First-principles data

Crystal & Symmetry & Theory & Remark & Result \\
\hline
Cu8AgPt3 & C2/m & EAM (force field) & without LO-TO splitting & highest optical phonon frequency at Γ 266 cm⁻¹ \\
YMg5Ba4 & P4/mmm & PET-OMat-S (machine-learned potential) & - & c44 18.37 GPa; Poisson's ratio from the Hill-averaged bulk and shear moduli 0.223 \\